Simulation summary

DyCu₂Ge₂ [No. 139]; r²SCAN; r2SCAN square-wire resistivity ρ (w = 8 nm, T = 300 K): 36.2 μΩ-cm